Crystal  Method  Remark  ΔE for moving the solute from its most stable bulk Cu site to the segregation site (negative = downhill) [eV]
tantalum diffusion along the Σ5 (310)[001] symmetric tilt grain boundary in fcc copper  r²SCAN  this method missed its lab check  -1.10